compound, case, method, remark, result
β-Si₃N₄(0001) with NH₂ and NH coverages of 6.0 and 6.0 nm⁻², "gain peak (mostly the N-H stretch of weakly hydrogen-bonded NH bonded to two Si) in the infrared difference spectrum (after less before, reacting groups only, field normal to the surface, 20 cm-1 line width) of the step N-H* + SiH3(NiPr2) → N-SiH3* + HNiPr2, 1.5 nm² cell", r2SCAN+rVV10, such values missed their lab check in r2SCAN+rVV10; the product may have lower forms, harmonic normal-mode frequency 3466 cm^-1
"OH/H₂O-terminated GaN(0001) (3:1 ratio, all surface Ga atoms capped)", "band of the Ga-O stretch of OH2 bonded to Ga (mixed with the torsion of OH bonded to Ga; 3 modes per cell), 1.0 nm² cell", PBEsol, the slab has an unscreened polarization field, intensity-weighted ⟨ν̃_harm⟩ 490 cm^-1
(101)-oriented alpha-cristobalite SiO₂ with 4.9 Q3 Si-OH surface sites per nm², "band of the bend of OH bonded to Si (4 modes per cell) at the reacting site after the step O-H* + SiMe3Cl → O-SiMe2Cl* + CH4, 1.6 nm² cell", r2SCAN+rVV10, such values missed their lab check in r2SCAN+rVV10; the product may have lower forms, intensity-weighted ⟨ν̃_harm⟩ 890 cm^-1; harmonic wavenumber ν̃ of the deuterated analogue (D instead of H) 656 cm^-1
otherwise H-passivated Si(001)-(2×1) surface, "band of the antisymmetric Ge-H stretch of GeH3 bonded to Ge (2 modes per cell) at the reacting site before the step GeH3* → GeH* + H2(g) (at the two atoms of one dimer (Ge-GeH3 and Ge-H)), 2.4 nm² cell", rev-vdW-DF2, -, intensity-weighted ⟨ν̃_harm⟩ 2070 cm^-1
bare Ge(001) slab with the (2×1) reconstruction, "band of the wag of SiH2 bonded to Ge and Si (mixed with the twist of SiH2 bonded to Ge and Si; one mode per cell) at the reacting site after the step Si2H6(g) → Si2H5* + H* (at neighbouring atoms of two dimers in one row (bare Ge and bare Ge)), 2.6 nm² cell", rev-vdW-DF2, the product may have lower forms, harmonic normal-mode frequency 635 cm^-1
zincblende SiGe, "H interstitial defect, an ordered alloy, charge -1, C3v symmetry, local vibrational mode: the 2nd highest of 3, a bend or wag of H across its bond to Si, 2-fold degenerate", r2SCAN, -, mode frequency (harmonic) 808 cm^-1; vibrational wavenumber in the harmonic approximation using a cell with 64 sites and a single k point 849 cm^-1; ω_harm (defect H → D) 579 cm^-1
bare α-Al2O3(0001), "band of the torsion of CH3 bonded to Si (2 modes per cell) at the reacting site after the step SiMe3(NMe2) → SiMe3* + NMe2*, 1.4 nm² cell", r2SCAN+rVV10, such values missed their lab check in r2SCAN+rVV10; the product may have lower forms, intensity-weighted ⟨ν̃_harm⟩ 316 cm^-1; harmonic wavenumber ν̃ of the deuterated analogue (D instead of H) 250 cm^-1
4H-silicon carbide, "complex of a C antisite on the Si site and Ge at the Si position, 4H polytype, charge 0, Cs symmetry, local vibrational mode: the 3rd highest of 4, in a phonon gap", r2SCAN, "its lab check passed, but had no case like this", mode frequency (harmonic) 686 cm^-1; harmonic frequency with ¹³C substituted for ¹²C at the defect C atom 683 cm^-1
"aminated monoclinic HfO2(001), with 3.8 bridging NH2 and 3.8 bridging OH per nm²", "band of the antisymmetric N-H stretch of NH2 bonded to two Hf (4 modes per cell), 1.1 nm² cell", rev-vdW-DF2, such values missed their lab check in r2SCAN+rVV10, intensity-weighted ⟨ν̃_harm⟩ 3456 cm^-1
"AlN(10-10), with one NH2 on each top Al and one H on each top N", "band of the symmetric Si-C stretch of CH3 bonded to Si (mixed with the wag of NH2 bonded to Al; one mode per cell) at the reacting site after the step N-H* + SiMe3(NMe2) → N-SiMe3* + HNMe2, 0.9 nm² cell", PBEsol, "the product may have lower forms; less sure, as it couples to atoms that were held", harmonic normal-mode frequency 627 cm^-1
baddeleyite (zirconium oxide), "H interstitial defect, charge -1, C1 symmetry, local vibrational mode: the highest of 3", r2SCAN, -, mode frequency (harmonic) 1446 cm^-1; ω_harm (defect H → D) 1038 cm^-1
gaseous AsH2Cl⁺, "doublet, cation of: chloroarsine", ωB97X-D3(BJ), -, harmonic vibrational frequency of mode 1 of 6 (ascending order) 521 cm^-1; harmonic vibrational frequency of mode 2 of 6 (ascending order) 661 cm^-1; harmonic vibrational frequency of mode 3 of 6 (ascending order) 674 cm^-1; harmonic vibrational frequency of mode 4 of 6 (ascending order) 922 cm^-1; harmonic vibrational frequency of mode 5 of 6 (ascending order) 2291 cm^-1; harmonic vibrational frequency of mode 6 of 6 (ascending order) 2342 cm^-1
B1 magnesia, "complex of B at the Mg position and an O vacancy, charge +3, Cs symmetry, local vibrational mode: the 3rd highest of 4, mostly of atoms other than the defect's B", PBEsol at r2SCAN's lattice, "its lab check passed, but had no case like this", mode frequency (harmonic) 848 cm^-1
gaseous SiFI⁻, "doublet, anion of: fluoroiodosilylene", ωB97X-D3(BJ), -, harmonic vibrational frequency of mode 1 of 3 (ascending order) 156 cm^-1; harmonic vibrational frequency of mode 2 of 3 (ascending order) 282 cm^-1; harmonic vibrational frequency of mode 3 of 3 (ascending order) 714 cm^-1
bare GaAs(110), "band of the Hf-Cl stretch of Cl bonded to Hf (the higher in wavenumber of 2 such; one mode per cell) at the reacting site after the step HfCl4 → HfCl3* + Cl*, 1.4 nm² cell", PBEsol, the product may have lower forms, harmonic normal-mode frequency 404 cm^-1